Calculated properties

r2SCAN+rVV10 predicts that the etch step (*O)3Si(OH) + HF(g) + HF(g) → (*O)2SiF(OH) + *OH + HF(g) (HF breaking the Si-O back bond, with a second HF as the proton's relay) on amorphous SiO2 surface with 4.1 OH nm⁻² (Si site with initial Si–O bond lengths of 1.59, 1.61, 1.64 and 1.65 Å, cell area 1.45 nm²) (remark: this method missed its lab check on barriers; a higher saddle may lie on the way; one patch of a glass that a learned potential made; one site of one small amorphous model; the saddle covers only part of the step; the surface is metastable, as it has a lower form) has an activation barrier (from the adsorbed state) of 1.24 eV.